Simulation summary

Calculations on a surface Hf atom (bonded to 4 O and 2 F, and to Cl of the adsorbate; 1.1 Å below the adsorbate-free surface's top heavy atom) beside intact adsorbed Cl2 on fluorinated monoclinic HfO2(001) surface with 7.6 bridging F atoms per nm² (areal coverage of 0.95 per square nanometer) with r²SCAN ΔSCF on r²SCAN+rVV10 geometries (remark: its lab check passed, but had no case like this; one of several forms of this termination; the surface is metastable, as it has a lower form; its calibration, in a metal, may not carry over; less sure for a transition metal in a compound) yield a core-level Hf 4f7/2 binding energy (from the vacuum level of the adsorbate-free surface, calibrated to one measured line) of 22.70 eV.